DFT results

transition-state theory on optB88-vdW//r2SCAN+rVV10 predicts that the reaction MoOCl4 → MoOCl3* + Cl* at a full inhibitor layer of trimethoxy(propyl)silane (bound by Si(nPr)(OMe)3 → SiC5H13O2* + CH2O* + ½ H2; 2.0 per nm²), less one molecule per cell, on clean W(110) surface (1.48 nm² cell, gas at 10 Pa) (remark: not checked against measurements; an unconfirmed saddle; other bonds change too; the product can fall back, so it assumes a further step that takes 1 s; the reference layer relaxed to a lower form; with estimated vibrations) has a log10 of the net rate per site in s⁻¹, ignoring competing reactions (250 °C) of 3.8, a log10 of the net rate per site in s⁻¹, ignoring competing reactions (400 °C) of 3.1 and a log10 of the net rate per site in s⁻¹, ignoring competing reactions (550 °C) of 2.6. transition-state theory on r2SCAN+rVV10 predicts that the reaction O-H* + HfCl4 → O-HfCl3* + HCl at a full inhibitor layer of pivalic acid (bound by tBuCOOH + OH* → C5H9O2* + H2O; 2.8 per nm²), less one molecule per cell, on amorphous SiO2 film surface with an areal OH density of 4.1/nm² (1.45 nm² cell, gas at 10 Pa) (remark: not checked against measurements; one patch of a glass that a learned potential made; the slab has a lower form; with estimated vibrations) has a log10 of the net rate per site in s⁻¹, ignoring competing reactions (150 °C) of 4.2, a log10 of the net rate per site in s⁻¹, ignoring competing reactions (250 °C) of 4.1 and a log10 of the net rate per site in s⁻¹, ignoring competing reactions (350 °C) of 4.0. transition-state theory on rev-vdW-DF2//r2SCAN+rVV10 predicts that the reaction Ru(tmm)(CO)3 → Ru(tmm)(CO)2* + CO* (Ru(tmm)(CO)3 = tricarbonyl(trimethylenemethane)ruthenium) at a full inhibitor layer of acetylacetone (enol) (bound by Hacac → C5H7O2* + H*; 2.6 per nm²), less one molecule per cell, on clean C54-TiSi2(001) surface (1.57 nm² cell, gas at 10 Pa) (remark: not checked against measurements; from a constrained structure, not a true saddle; other bonds change too; the inhibitors move aside, over an unknown barrier; the product can fall back, so it assumes a further step that takes 1 s; the slab has a lower form; with estimated vibrations) has a log10 of the net rate per site in s⁻¹, ignoring competing reactions (150 °C) of 4.2, a log10 of the net rate per site in s⁻¹, ignoring competing reactions (250 °C) of 3.9 and a log10 of the net rate per site in s⁻¹, ignoring competing reactions (350 °C) of 1.1. transition-state theory on optB88-vdW//r2SCAN+rVV10 gives the reaction MoOF4 → MoOF3* + F* at a full inhibitor layer of (dimethylamino)trimethylsilane (bound by SiMe3(NMe2) → SiC5H14N* + ½ H2; 2.0 per nm²), less one molecule per cell, on clean Mo(110) surface (1.54 nm² cell, gas at 10 Pa) (remark: not checked against measurements; an upper limit; with estimated vibrations) a log10 of the net rate per site in s⁻¹, ignoring competing reactions (250 °C) of 4.2, a log10 of the net rate per site in s⁻¹, ignoring competing reactions (400 °C) of 4.2 and a log10 of the net rate per site in s⁻¹, ignoring competing reactions (550 °C) of 4.1. transition-state theory on optB88-vdW//r2SCAN+rVV10 predicts that the reaction Si-H* + SiH3(NSi2H6) → Si-SiH3* + disilazane on Si(100)-(2×1), with one H on each dimer atom (1.18 nm² cell, gas at 10 Pa) (remark: r2SCAN+rVV10 missed its lab check on sticking probabilities) has a log10 of the net rate per site in s⁻¹, ignoring competing reactions (150 °C) of -15.3, a log10 of the net rate per site in s⁻¹, ignoring competing reactions (250 °C) of -12.6, a log10 of the net rate per site in s⁻¹, ignoring competing reactions (350 °C) of -10.7 and a log10 of the net rate per site in s⁻¹, ignoring competing reactions (450 °C) of -9.3. transition-state theory on r2SCAN+rVV10 gives the reaction [C2H3O2]* + Mo(NtBu)2(NMe2)2 → NMe2* + [C2H3O2]Mo(NtBu)2(NMe2)* (Mo(NtBu)2(NMe2)2 = bis(tert-butylimido)bis(dimethylamido)molybdenum) at a full inhibitor layer of acetic acid (bound by AcOH → C2H3O2* + ½ H2; 5.6 per nm²) on bare (100) face of TiN (1.78 nm² cell, gas at 10 Pa) (remark: not checked against measurements; from a constrained structure, not a true saddle; its electronic state is in doubt; the final products' energy is unknown; with estimated vibrations) a log10 of the net rate per site in s⁻¹, ignoring competing reactions (150 °C) of -46.6, a log10 of the net rate per site in s⁻¹, ignoring competing reactions (250 °C) of -39.1 and a log10 of the net rate per site in s⁻¹, ignoring competing reactions (350 °C) of -34.0. transition-state theory on rev-vdW-DF2//r2SCAN+rVV10 gives the reaction Ru(chd)(CO)3 → Ru(chd)(CO)2* + CO (Ru(chd)(CO)3 = tricarbonyl(1,3-cyclohexadiene)ruthenium) at a full inhibitor layer of acetic acid (bound by AcOH + NH2* → C2H3O2* + NH3; 4.3 per nm²), less one molecule per cell, on amorphous Si3N4 with 4.3×10¹⁴ cm⁻² NH2 and 4.3×10¹⁴ cm⁻² NH (1.16 nm² cell, gas at 10 Pa) (remark: not checked against measurements; an unconfirmed saddle; its edge-sharing tetrahedra may be unusually reactive; one patch of a glass that a learned potential made; the slab has a lower form; with estimated vibrations) a log10 of the net rate per site in s⁻¹, ignoring competing reactions (150 °C) of -13.8, a log10 of the net rate per site in s⁻¹, ignoring competing reactions (250 °C) of -11.2 and a log10 of the net rate per site in s⁻¹, ignoring competing reactions (350 °C) of -9.5. transition-state theory on HSE06-D3(BJ)//r2SCAN+rVV10 predicts that the reaction [C4H8O]H* + MoO2Cl2 → [C4H8O]MoO2Cl* + HCl at a full inhibitor layer of butanal (bound by butanal + H* → C4H9O*; 3.0 per nm²) on hydroxylated m-ZrO2(-111) with 4.5 bridging OH/nm² (1.33 nm² cell, gas at 10 Pa) (remark: not checked against measurements; with estimated vibrations) has a log10 of the net rate per site in s⁻¹, ignoring competing reactions (250 °C) of 4.2, a log10 of the net rate per site in s⁻¹, ignoring competing reactions (400 °C) of 4.2 and a log10 of the net rate per site in s⁻¹, ignoring competing reactions (550 °C) of 4.1. transition-state theory on rev-vdW-DF2//r2SCAN+rVV10 gives the reaction HfCl4 → HfCl3* + Cl* at a full inhibitor layer of acetylacetone (enol) (bound by Hacac → C5H7O2* + ½ H2; 2.7 per nm²) on clean Co(0001) surface (1.47 nm² cell, gas at 10 Pa) (remark: not checked against measurements; from a constrained structure, not a true saddle; the inhibitors move aside, over an unknown barrier; the product can fall back, so it assumes a further step that takes 1 s; the top may be a constrained point on the way into the layer; with estimated vibrations) a log10 of the net rate per site in s⁻¹, ignoring competing reactions (150 °C) of -5.1, a log10 of the net rate per site in s⁻¹, ignoring competing reactions (250 °C) of -6.5 and a log10 of the net rate per site in s⁻¹, ignoring competing reactions (350 °C) of -7.4. transition-state theory on ωB97M-V//r2SCAN+rVV10 predicts that the reaction O-H* + MoO2Cl2 → O-MoOCl2(OH)* at a full inhibitor layer of ethanol (bound by EtOH + OH* → C2H5O* + H2O; 4.7 per nm²), less one molecule per cell, on amorphous Ta2O5 film surface with an areal OH density of 4.7/nm² (1.27 nm² cell, gas at 10 Pa) (remark: not checked against measurements; one patch of a glass that a learned potential made; the product can fall back, so it assumes a further step that takes 1 s; the slab has a lower form; with estimated vibrations) has a log10 of the net rate per site in s⁻¹, ignoring competing reactions (250 °C) of -8.8, a log10 of the net rate per site in s⁻¹, ignoring competing reactions (400 °C) of -10.0 and a log10 of the net rate per site in s⁻¹, ignoring competing reactions (550 °C) of -10.6. transition-state theory on optB88-vdW//r2SCAN+rVV10 gives the reaction HfCpCl3 → Hf(C5H5)Cl2* + Cl* (HfCpCl3 = trichloro(cyclopentadienyl)hafnium) at a full inhibitor layer of (dimethylamino)trimethylsilane (bound by SiMe3(NMe2) → SiC5H14N* + ½ H2; 1.9 per nm²), less one molecule per cell, on clean Ru(0001) surface (1.57 nm² cell, gas at 10 Pa) (remark: not checked against measurements; an unconfirmed saddle; the product can fall back, so it assumes a further step that takes 1 s; with estimated vibrations) a log10 of the net rate per site in s⁻¹, ignoring competing reactions (150 °C) of 0.6, a log10 of the net rate per site in s⁻¹, ignoring competing reactions (250 °C) of 0.6 and a log10 of the net rate per site in s⁻¹, ignoring competing reactions (350 °C) of 0.6. transition-state theory on rev-vdW-DF2//r2SCAN+rVV10 predicts that the reaction [C2H2N3]* + Hf(NMe2)4 → NMe2* + [C2H2N3]Hf(NMe2)3* (Hf(NMe2)4 = tetrakis(dimethylamido)hafnium) at a full inhibitor layer of 1,2,4-triazole (bound by triazole + OH* → C2H2N3* + H2O; 4.2 per nm²) on amorphous HfO2 film surface with an areal OH density of 6.7/nm² (1.19 nm² cell, gas at 10 Pa) (remark: not checked against measurements; an unconfirmed saddle; one patch of a glass that a learned potential made; the product can fall back, so it assumes a further step that takes 1 s; with estimated vibrations) has a log10 of the net rate per site in s⁻¹, ignoring competing reactions (150 °C) of -13.0, a log10 of the net rate per site in s⁻¹, ignoring competing reactions (250 °C) of -14.5 and a log10 of the net rate per site in s⁻¹, ignoring competing reactions (350 °C) of -15.5. transition-state theory on r2SCAN+rVV10 gives the reaction O-H* + MoO2Cl2 → O-MoO2Cl* + HCl at a full inhibitor layer of dichlorodimethylsilane (bound by SiMe2Cl2 + H* → SiC2H6Cl* + HCl; 3.6 per nm²), less one molecule per cell, on amorphous Al2O3 with 7.2 OH per nm² (1.11 nm² cell, gas at 10 Pa) (remark: not checked against measurements; one patch of a glass that a learned potential made; the slab has a lower form; with estimated vibrations) a log10 of the net rate per site in s⁻¹, ignoring competing reactions (250 °C) of -7.7, a log10 of the net rate per site in s⁻¹, ignoring competing reactions (400 °C) of -6.2 and a log10 of the net rate per site in s⁻¹, ignoring competing reactions (550 °C) of -5.3. transition-state theory on ωB97M-V//r2SCAN+rVV10 predicts that the reaction SiMe2(NMe2)2 → SiMe2(NMe2)* + NMe2* (SiMe2(NMe2)2 = bis(dimethylamino)dimethylsilane) on amorphous TiO2 with 4.1 OH per nm² (1.46 nm² cell, gas at 10 Pa) (remark: r2SCAN+rVV10 missed its lab check on sticking probabilities; a lower path may exist; one patch of a glass that a learned potential made; the product can fall back, so it assumes a further step that takes 1 s; with estimated vibrations) has a log10 of the net rate per site in s⁻¹, ignoring competing reactions (150 °C) of -3.5, a log10 of the net rate per site in s⁻¹, ignoring competing reactions (250 °C) of -6.1, a log10 of the net rate per site in s⁻¹, ignoring competing reactions (350 °C) of -8.0 and a log10 of the net rate per site in s⁻¹, ignoring competing reactions (450 °C) of -9.5. transition-state theory on rev-vdW-DF2//r2SCAN+rVV10 predicts that the reaction Ru(dmbd)(CO)3 → Ru(dmbd)(CO)2* + CO* (Ru(dmbd)(CO)3 = tricarbonyl(2,3-dimethylbutadiene)ruthenium) at a full inhibitor layer of acetic acid (bound by AcOH → C2H3O2* + ½ H2; 6.7 per nm²), less one molecule per cell, on clean Cu(111) surface (1.48 nm² cell, gas at 10 Pa) (remark: not checked against measurements; a higher saddle may lie on the way; a product has no bond to the surface, and might desorb; a surface atom is drawn up, over an unknown barrier; an unconfirmed saddle; the product can fall back, so it assumes a further step that takes 1 s; with estimated vibrations) has a log10 of the net rate per site in s⁻¹, ignoring competing reactions (150 °C) of -27.6, a log10 of the net rate per site in s⁻¹, ignoring competing reactions (250 °C) of -25.0 and a log10 of the net rate per site in s⁻¹, ignoring competing reactions (350 °C) of -23.6.